Computed values

Q: What does rev-vdW-DF2 give for the AlH3Cl + NiCl → AlH2Cl + NiHCl reaction with all species adsorbed on Al/Ni-terminated NiAl(110)?
A: The Al-H bond length in the transition state (breaking bond) is 2.40 Å, the H-Ni separation at the saddle point for the nascent bond is 2.45 Å, the ν‡ (magnitude of the imaginary frequency, fixed slab) is 443 cm-1, the transition-state net Bader charge of the adsorbate is -1.31 e and the E_ZPE(TS) − E_ZPE(IS) is -0.06 eV.

Task: estimate the rev-vdW-DF2 result for AlH2Cl(a) → AlHCl(a) + H(a) on the Ru(0001) facet.
Answer: Al-H bond length in the transition state (breaking bond) 2.47 Å, ν‡ (magnitude of the imaginary frequency, fixed slab) 415 cm-1 and transition-state net Bader charge of the adsorbate 0.58 e

Task: estimate the rev-vdW-DF2 result for surface decomposition of AlH(CH3)I* to Al(CH3)I* + H* on the Al termination of Al3Ti(110).
Answer: Al-H bond length in the transition state (breaking bond) 3.06 Å, ν‡ (magnitude of the imaginary frequency, fixed slab) 443 cm-1, transition-state net Bader charge of the adsorbate -1.20 e and E_ZPE(TS) − E_ZPE(IS) -0.06 eV

Task: estimate the rev-vdW-DF2 result for surface decomposition of AlH(CH3)F* to Al(CH3)F* + H* on the Al termination of Al3Ta(110).
Answer: Al-H bond length in the transition state (breaking bond) 2.96 Å, ν‡ (magnitude of the imaginary frequency, fixed slab) 387 cm-1, transition-state net Bader charge of the adsorbate -1.09 e and E_ZPE(TS) − E_ZPE(IS) -0.08 eV